Hf₂SnS₃Se₃ [P3m1], (0001) plane strained biaxially by -1.5% | r²SCAN | calculated smallest direct gap: 1.520 eV
In₂Al₂PAs₃ [Cm] | HSE06 | calculated smallest direct gap: 1.458 eV